Computed values

r²SCAN gives low-density amorphous InGaZnO4 (4.75 g/cm³) containing one interstitial O2 molecule (charge state 0, S = 1 O2 molecule, metal coordination number 0 for both O atoms) (remark: a learned potential made the glass) a length of the O-O bond of 1.205 Å, a highest harmonic vibrational frequency of the defect atoms (host fixed) of 1611 1/cm and an average Bader charge of those O atoms of -0.01 e. r²SCAN predicts that a-Ga-Zn-O (Ga:Zn = 2:1) containing an O_i defect (charge 0, as a peroxide ion, with O bonded to Ga at 1.90 Å, Zn at 2.15 Å, Zn at 2.31 Å, and O bonded to Zn at 2.01 Å, Zn at 2.04 Å) (remark: a learned potential made the glass) has a length of the O-O bond of 1.516 Å, a highest harmonic vibrational frequency of the defect atoms (host fixed) of 815 1/cm and an average Bader charge of those O atoms of -0.72 e.